Computed values

Within rev-vdW-DF2, RuO3 adsorbed on the Ru(10-15) surface is found to have a shortest bond from adsorbate Ru to surface Ru of 2.60 Å, a shortest bond from adsorbate O to surface Ru of 1.85 Å and a longest Ru-O bond length within the adsorbate of 2.03 Å.